Formula, Symmetry, Case, Functional, Result, experiment
hafnium cobalt germanide Hf3Co4Ge4, No. 12, "W-on-Hf substitution (W(Hf)) (6-fold site), 1/9 substitution", SG4, mean density of states in a window of roughly ±0.4 eV centred on EF 0.679 states/eV per atom, -
TaZn2, P63/mmc, "In substituting for Zn (6-fold site), 1 in 24", HSE06, substitution energy E_sub 0.32 eV, -
CoPt2Ni intermetallic, No. 139, -, PBEsol, lowest optical-branch frequency at the BZ center (negative for an imaginary mode) 105.5 cm^-1, -
scandium copper selenide Sc6CuSe2, No. 189, -, r²SCAN, elastic modulus C33 124.0 GPa; elastic modulus C44 64.22 GPa; Hill-averaged Poisson ratio 0.248; polycrystalline longitudinal sound velocity 5.637 km s⁻¹; transverse elastic wave velocity in the polycrystal 3.262 km s⁻¹; Debye temperature ΘD from the average sound velocity 398.2 K, -
rubidium niobium chloride RbNbCl6, No. 166, -, r2SCAN+SOC, calculated largest gap near EF 2.420 eV; calculated highest occupied to lowest unoccupied eigenvalue gap 2.420 eV, -
NiCuSn2 intermetallic, No. 164, "In-on-Sn substitution (In(Sn)), 1/18 substitution", BEEF-vdW, mean density of states in a window of roughly ±0.4 eV centred on EF 0.405 states/eV per atom, -
HfNbAg intermetallic, -, "(100) slab, ca. 8 Å thick, outermost silver exchanged for gold", r²SCAN, mean density of states in a window of roughly ±0.2 eV centred on EF 0.759 states/eV per atom, -
Ta3Nb4Rh intermetallic, No. 123, "(110) face, 11.5 Å thick film", HISS, calculated bandgap energy 0.00 eV, -
zirconium titanium nitride Zr5Ti2N7, No. 166, -, SCAN+rVV10, mean density of states in a window of roughly ±0.4 eV centred on EF 0.347 states/eV per atom, -
Sn2Pt2SSe7, No. 8, "two-dimensional crystal, thickness 1 layer", r²SCAN, directionally averaged hole effective mass (harmonic mean) 0.435 mₑ, -
CoAu5 intermetallic, No. 123, -, SevenNet-l3i5 (machine-learned potential), cell volume per atom 16.8 Å³ per atom, -
indium aluminum nitride InAlN2, No. 31, -, DSH, calculated largest gap near EF 2.640 eV; calculated highest occupied to lowest unoccupied eigenvalue gap 2.640 eV, "Al0.5In0.5N (alloy, wurtzite, P63mc): optical gap 2.56 eV (film, sputtered on sapphire, degenerate n-type 10^20-10^21 cm-3, Burstein-Moss shifted)"